First-principles data

rock-salt SnSb (Fm-3m) | DFT (r2SCAN) | cell length a: 6.141 angstrom | density: 6.897 g/cc | mean nearest-neighbour (NN) spacing: 3.070 angstrom [experiment: a = 6.13 Å (NaCl type), density = 6.94 g/cm³ (B1)]
InAlO<sub>3</sub> (No. 8), (010)-plane biaxial strain: +1% | MACE-MPA-0 (machine-learned potential) | atomic volume: 12.0 Å^3/atom
KCrSe<sub>2</sub> (No. 166), (0001)-plane biaxial strain: +0.5% | MACE-MPA-0 (machine-learned potential) | E<sub>strained</sub> − E<sub>unstrained</sub>: 0.362 meV/atom | half-trace of the in-plane stress tensor (compression negative): 0.484 GPa
ordered HgS<sub>0.5</sub>Te<sub>0.5</sub> (No. 123) | DFT (r2SCAN) (remark: without LO-TO splitting) | highest optical phonon frequency at Γ: 165 cm-1